Simulation summary

compound & symmetry & system & method & remark & result \\
\hline
H/Si(110) surface, H-covered everywhere but the reaction site & - & reaction Br* + H* → HBr(g) (recombinative desorption) at two top atoms that face each other across a trough (Si-Br and Si-H), 1.25 nm² cell & rev-vdW-DF2//r2SCAN+rVV10 & r2SCAN+rVV10 missed its lab check on barriers; no saddle was found & forward activation energy 3.11 eV \\
hydroxylated (0001) surface of α-Al$_{2}$O$_{3}$ with a bridging OH density of 15.3 nm⁻² & - & C atom (in a molecule with no bond to the surface; bonded to N and 3 C; one of 2 alike) of intact adsorbed SiH2(NHtBu)2, coverage 0.73 per nm² & r2SCAN+rVV10 & - & r(C-N) 1.49 Å; C–C bond length 1.53 Å; vertical distance above the highest heavy atom of the adsorbate-free surface 3.7 Å \\
amorphous In-Ga-Zn-O (In:Ga:Zn = 1:2:1) & - & O atom (neighbours Ga at 1.81 Å (which has 4 O), In at 2.01 Å (5 O), Zn at 2.48 Å (5 O)), defect-free, quenched sample 6 & r2SCAN ΔSCF & not checked against measurements; a learned potential made the glass & O 1s chemical shift in binding energy, referenced to the average of all O sites in the defect-free film -0.61 eV \\
H_i near the interfaces of the HfO$_{2}$/SiO$_{2}$/Si(110) stack & - & 1.8 Å into the amorphous SiO2 from interface 1, the upper (110) face of Si against SiO2, bonded to 1 O at charge +1, bonded to 1 Hf + 1 Si at charge -1 & HSE & one site in one model; its depth differs with its charge & net spin moment of the cell at charge -1 0.00 Bohr magnetons; length of the shortest bond formed by the H atom, with Si, charge state -1 1.701 Å; IAO atomic charge of H for the defect in charge state -1 -0.26 e \\
aluminum nitride & - & Zr$_\text{Al}$-Hf$_\text{Al}$, charge +1, spin 1/2, about C1 symmetry, nucleus: Al with 4 N at 1.87 to 1.91 Å, 3.09 Å from the atom with the most spin & HSE & the isotropic part lacks core polarization & ²⁷Al principal hyperfine constant A$_{ii}$ (smallest in magnitude) 0.35 MHz; aluminum-27 A-tensor principal value ranked second by magnitude -9.64 MHz; principal ²⁷Al hyperfine coupling of largest magnitude -9.73 MHz \\
monoclinic zirconia & P2$_{1}$/c & H$_\text{i}$-Nb$_\text{Zr}$, charge -1, spin 1/2, about C1 symmetry, nucleus: Zr with 7 O at 2.07 to 2.27 Å, 3.53 Å from the atom with the most spin & r2SCAN on HSE06 geometries & - & Voronoi spin population of the atom 0.006 electrons \\
ZnO(0001) (wurtzite, hydroxylated, 5.6 bridging OH/nm²) & - & surface Zn atom (bonded to 4 O, and to Cl of the adsorbate; 1.1 Å below the adsorbate-free surface's top heavy atom) beside intact adsorbed HfCl4, coverage 0.92 per nm² & r2SCAN ΔSCF on r2SCAN+rVV10 geometries & its lab check passed, but had no case like this; the slab has an unscreened polarization field; the slab's own field lowers the top's lines by roughly 0.2 eV against the substrate's; its calibration, in a metal, may not carry over; a bond of the surface opens & BE(Zn 2p3/2) relative to E$_{vac}$ of the surface prior to adsorption (single-line experimental calibration) 1024.42 eV \\
single palladium adatom at an A-type step, with its square microfacet, on Cu(111) & - & - & GGA-PBEsol & - & step attachment energy at the ascending step edge, relative to the terrace (negative if bound to the step) -0.887 eV \\
calcium- and titanium-codoped wurtzite Al$_{0.75}$Sc$_{0.25}$N, with 8.33% and 8.33% of cation sites occupied, respectively & - & stress-free, one quasi-random Al28Sc12Ti4Ca4N48 cell, lowest unconstrained path found for polarization reversal in 48 formula units & HSE06 on r2SCAN+rVV10 geometries & not checked against measurements & activation barrier for ferroelectric switching 58.5 meV per formula unit \\
unsupported 6-cation-layer (111) slab cleaved from ferroelectric o-ZrO$_{2}$ (Pca21) & - & polar axis c, 1×2 cell, with 2 × (OH⁻ added on the positive face and H⁺ added on the negative face), doped with 2 Y for Zr and 1 O vacancy per 92 Å² cell, dopants in the outermost cation layer at the polarization's positive face & LDA on r2SCAN+rVV10 geometries & the same calculation in r2SCAN+rVV10 missed its lab check & dopant segregation energy E$_{seg}$ referenced to the film's middle layers (negative when segregation is favoured) -1.418 eV per Y \\
ZnTe (F-43m) with P on 1.56% of the Te sites (2.8×10²⁰ cm⁻³) & - & periodic array of neutral dopants, at the undoped r2SCAN+rVV10 lattice, no spin-orbit coupling & r²SCAN & not checked against measurements & E$_{VBM}$ − E$_{F}$ (pristine host, rigid bands, equal hole concentration) 0.102 eV; density of states at E$_{F}$ with the host bands unperturbed and E$_{F}$ shifted to give the same hole concentration 4.2e+21 per eV per cm³ \\
aluminum and vanadium co-doped HfO$_{2}$, monoclinic P21/c polymorph, 9.38% and 9.38% of cation sites respectively & - & stress-free, one quasi-random Hf26Al3V3O64 cell & r2SCAN+rVV10 & - & ⟨Z*⟩ of Al 3.28 e; ⟨Z*⟩ of Hf 5.21 e; ⟨Z*⟩ of V 5.37 e; ⟨Z*⟩ of O -2.52 e \\
amorphous In-Ga-Zn-O (In:Ga:Zn = 5:1:3) & - & In atom (bonded to 5 O; 3.34 Å from the defect) at an O vacancy (charge +2; the missing O was bonded to 3 In and 1 Zn; nearest metals Zn at 2.1 Å, In at 2.5 Å, In at 2.6 Å, In at 2.8 Å and Zn at 3.1 Å) & r²SCAN & such values missed their lab check, which had only other elements; a learned potential made the glass; includes a lasting rearrangement of the glass & ¹¹⁵In NMR quadrupolar coupling parameter C_Q 161 MHz; electric field gradient asymmetry parameter 0.62 \\
a free-standing (111) film of 6 cation layers cut from monoclinic (P21/c) ZrO2 & - & bare, doped with 2 La for Zr and 1 O vacancy per 49 Å² cell, dopants in the middle layers & LDA on r2SCAN+rVV10 geometries & not checked against measurements & La doping energy ΔE with uptake of La$_{2}$O$_{3}$ (hexagonal) and release of ZrO$_{2}$ (monoclinic) 0.787 eV per La; magnitude of the doping-induced change in the vacuum-level step 0.42 eV \\
H loss from cyclo[C(CHO)CHCHCHCH]* to the surface, giving cyclo[C(CO)CHCHCHCH]* + H*, on Rh(100) & - & - & optB88-vdW//rev-vdW-DF2 & the same calculation in rev-vdW-DF2 missed its lab check & energy barrier for the surface reaction from the adsorbed initial state 0.81 eV \\
O_i near the SiO$_{2}$/GaN interface, both polar faces of GaN & - & 3.0 Å into the GaN from interface 1, the Ga face, (0001), of GaN against SiO2, bonded to 4 Ga at charge +2, bonded to 3 Ga + 1 N at charge 0 & HSE & one site in one model; includes a wider rearrangement of the stack; the defect moves or rebonds away from this site; this method missed its lab check & effective correlation energy U (negative for negative-U behavior), charge state +1 0.95 eV \\
an O dangling bond (backed by two Al) near the interface of amorphous Al2O3 on monolayer WSe2 & - & 1.3 Å into the amorphous Al2O3 from interface 1, total charge 0, reaction: O-H → bare O + H on a nearby anion & r2SCAN+rVV10 & one path at one site in one model; may include a change elsewhere in the stack; not checked against measurements & barrier for the forward reaction 0.57 eV; barrier height for the reverse reaction 0.49 eV; ΔE$_{rxn}$ 0.08 eV \\
single Bi adatom on clean GaAs(110) & - & - & transition-state theory on HSE06//r2SCAN+rVV10 with r2SCAN+rVV10's prefactor & the same calculation in r2SCAN+rVV10 missed its lab check on barriers & surface-diffusion hop rate per path, lowest-barrier direction, 25 °C 1.3e+06 s⁻¹; surface-diffusion hop rate per path, lowest-barrier direction, 100 °C 2.2e+07 s⁻¹; surface-diffusion hop rate per path, lowest-barrier direction, 250 °C 5.3e+08 s⁻¹; surface-diffusion hop rate per path, lowest-barrier direction, 400 °C 3.1e+09 s⁻¹ \\
amorphous In-Ga oxide (In:Ga = 1:2) & - & O atom (bonded to 1 In and 2 Ga; 3.97 Å from the defect) at an O vacancy holding two H (charge +2; as one H on metal and a hydroxyl; the missing O was bonded to 3 Ga; nearest metals Ga at 2.0 Å, Ga at 2.1 Å, Ga at 2.3 Å, Ga at 2.8 Å and Ga at 3.1 Å) & r²SCAN & not checked against measurements; a learned potential made the glass; without the cell's charged background, about 0.2 eV higher per unit of positive charge; with the core hole its sign may differ & ΔE$_{B}$(O 1s, initial state) with respect to the pristine-film O average -0.15 eV; initial-state O 1s core-level binding energy shift relative to the same atom in the defect-free structure 0.18 eV \\
initially bare tetragonal SrTiO3(001), TiO2-ended, after replacing 7.4 O per nm² by S & - & 1.21 nm² cell & HSE06//r2SCAN+rVV10 & a rebuilt layer, which a real surface needn't reach & vacuum-referenced VBM of the slab's upper half -6.65 eV; LUMO energy of the top half of the slab with respect to the vacuum level -4.61 eV \\
dissociation of adsorbed CH$_{2}$C(CH$_{2}$)NCH into adsorbed CH$_{2}$C(CH$_{2}$)N and CH on Ni/Si-terminated NiSi(010) (lattice parameters b < a < c) & - & - & rev-vdW-DF2 & the saddle has no imaginary mode on a rigid slab & transition-state C–N bond length for the bond being broken 2.58 Å; transition-state net Bader charge of the adsorbate -2.82 e; zero-point vibrational energy correction to the forward reaction barrier -0.10 eV \\
an As vacancy near the interface of HfO2 on Ga-terminated GaAs(001) & - & 7.6 Å into the GaAs from interface 1, the upper cation-terminated (001) face of GaAs against HfO2, at a site bonded to 4 Ga & HSE & one site in one model; this method missed its lab check & effective correlation energy U (negative for negative-U behavior), charge state +2 -0.44 eV; effective correlation energy U (negative for negative-U behavior), charge state +1 1.12 eV; effective correlation energy U (negative for negative-U behavior), charge state 0 -0.14 eV \\
amorphous gallium-zinc oxide (5:1 Ga:Zn) & - & O atom (bonded to 3 Ga; 3.36 Å from the defect) at interstitial H (charge -1; as a hydroxyl; nearest metals Zn at 2.3 Å, Ga at 2.3 Å, Ga at 2.4 Å, Ga at 2.7 Å and Ga at 3.0 Å) & r²SCAN & not checked against measurements; a learned potential made the glass; metals trap two of the electrons; includes a lasting rearrangement of the glass; without the cell's charged background, about 0.2 eV higher per unit of positive charge; with the core hole its sign may differ & ΔE$_{B}$(O 1s, initial state) with respect to the pristine-film O average 0.30 eV; initial-state O 1s core-level binding energy shift relative to the same atom in the defect-free structure 0.05 eV \\
amorphous indium-zinc oxide (1:3 In:Zn) & - & Zn atom (bonded to 4 O; 3.00 Å from the defect) at an O vacancy holding two H (charge 0; as two H on metals; the missing O was bonded to 3 In and 1 Zn; nearest metals In at 1.7 Å, Zn at 2.3 Å, In at 2.4 Å, In at 2.7 Å and In at 3.6 Å) & LAK on r2SCAN geometries & such values missed their lab check; a learned potential made the glass & ⁶⁷Zn quadrupole coupling constant (C_Q) 21.4 MHz \\